Computed values

InCuAgPd [P3m1], (11$\bar{2}$0) slab, 9.1 Å thick film by DFT-PBE (remark: doubtful) => density of states within about 0.2 eV of the Fermi level 0.479 states/eV per atom